- Zr3N2 (R-3c): r²SCAN ρλ product 21.1 10⁻¹⁶ Ω m², resistivity times electron mean free path along the axis where the product is smallest 15.1 10⁻¹⁶ Ω m², resistivity × electron MFP, worst axis 26.4 10⁻¹⁶ Ω m², degree of current spin polarization (negative when minority-spin dominated) 0.00 %
- ZrNi2Al5 (I4/mmm): r²SCAN ρλ product 16.7 10⁻¹⁶ Ω m², resistivity times electron mean free path along the axis where the product is smallest 13.3 10⁻¹⁶ Ω m², resistivity × electron MFP, worst axis 34.0 10⁻¹⁶ Ω m², degree of current spin polarization (negative when minority-spin dominated) 0.00 %